Hf0.5Zr0.5O2:Ba (6.25 cat%) in the monoclinic P21/c phase with compensating V_O on 3.12% of sites, clamped to the polar phase's (111) plane at +2% biaxial strain, in its own lowest orientation, one quasi-random Hf15Zr15Ba2O62 cell
functional: r2SCAN+rVV10
effective coordination number of Ba: 6.3
mean bond length of Ba: 2.601 Å
effective coordination number of Hf: 6.5
mean bond length of Hf: 2.121 Å
effective coordination number of Zr: 6.4
mean bond length of Zr: 2.135 Å

antipolar Pbca-ZrO2 with 3.12% of the host cations replaced by barium and 1.56% of the oxygen sites left vacant to compensate, clamped to the polar phase's (001) plane at +1% biaxial strain, in its own lowest orientation, one quasi-random Zr31BaO63 cell
functional: r2SCAN+rVV10
effective coordination number of Ba: 7.2
mean bond length of Ba: 2.632 Å
effective coordination number of Zr: 6.7
mean bond length of Zr: 2.149 Å
effective coordination number of O: 3.3
mean bond length of O: 2.148 Å

antipolar Pbca-HfO2 with 3.12% of the host cations replaced by barium and 1.56% of the oxygen sites left vacant to compensate, clamped to the polar phase's (111) plane at -1% biaxial strain, in its own lowest orientation, one quasi-random Hf31BaO63 cell
functional: r2SCAN+rVV10
effective coordination number of Ba: 7.1
mean bond length of Ba: 2.605 Å
effective coordination number of Hf: 6.7
mean bond length of Hf: 2.125 Å
effective coordination number of O: 3.3
mean bond length of O: 2.124 Å

superlattice of alternating (110) layers of rock-salt SrO and BaO, 3 and 1 cation planes in turn, stress-free, space group Pmmm
functional: r2SCAN+rVV10
remark: not checked against measurements
effective coordination number of Ba: 6
largest displacement of Ba from its ideal site: 0.00 Å
largest displacement of O from its ideal site: 0.11 Å

polar orthorhombic (Pca21) Hf0.5Zr0.5O2 with Ba on 3.12% of the cation sites and compensating vacancies on 1.56% of the O sites, (111) film at -3% biaxial strain, one quasi-random Zr16Hf15BaO63 cell
functional: r2SCAN+rVV10
effective coordination number of Ba: 6.9
mean bond length of Ba: 2.570 Å
effective coordination number of Hf: 6.6
mean bond length of Hf: 2.106 Å
effective coordination number of Zr: 6.6
mean bond length of Zr: 2.123 Å

HfO2:Ba (3.12 cat%) in the monoclinic P21/c phase with compensating V_O on 1.56% of sites, stress-free, one quasi-random Hf31BaO63 cell
functional: r2SCAN+rVV10
effective coordination number of Ba: 5.7
mean bond length of Ba: 2.538 Å
effective coordination number of Hf: 6.6
mean bond length of Hf: 2.124 Å
effective coordination number of O: 3.4
mean bond length of O: 2.126 Å

polar o-Hf0.25Zr0.75O2 with 6.25% of the cations replaced by Ba and 3.12% of the O sites left vacant as compensation, stress-free, one quasi-random Zr23Hf7Ba2O62 cell
functional: r2SCAN+rVV10
effective coordination number of Ba: 6.8
mean bond length of Ba: 2.612 Å
effective coordination number of Zr: 6.5
mean bond length of Zr: 2.140 Å
effective coordination number of Hf: 6.6
mean bond length of Hf: 2.125 Å

perovskite cell of 8 SrTiO3 units with 4 of its strontium atoms replaced by barium, one quasi-random cell, (001) film at -3% biaxial strain, space group P42mc
functional: r2SCAN+rVV10
remark: not checked against measurements; for one orientation of the dopants
effective coordination number of Ba: 11.8
largest displacement of Ba from its ideal site: 0.15 Å
mean bond length of Ti: 1.910 Å
shortest bond of Ti: 1.823 Å
effective coordination number of Ti: 5.1
largest displacement of Ti from its ideal site: 0.23 Å

polar o-ZrO2 with 6.25% of the cations replaced by Ba and 3.12% of the O sites left vacant as compensation, (001) film at -2% biaxial strain, one quasi-random Zr30Ba2O62 cell
functional: r2SCAN+rVV10
effective coordination number of Ba: 6.7
mean bond length of Ba: 2.597 Å
effective coordination number of Zr: 6.5
mean bond length of Zr: 2.126 Å
effective coordination number of O: 3.2
mean bond length of O: 2.126 Å